First-principles data

Calculations on [WO(C₇H₄O₃)(OH)₂(H₂O)] (solvent: water) (distorted octahedral, singlet, ligand bound by 1 carboxyl O and 1 phenolic O; ligand, in any protonation state: salicylate) with B3LYP-D4/C-PCM with no outer waters yield a phenolic O–W bond distance of 1.935 angstrom, a d(W–O_carboxyl) of 2.009 angstrom, a W–O distance (terminal oxo) of 1.713 angstrom, a bond distance between tungsten and the hydroxyl oxygen of 1.898 angstrom and a W–O distance to the aqua ligand of 2.373 angstrom.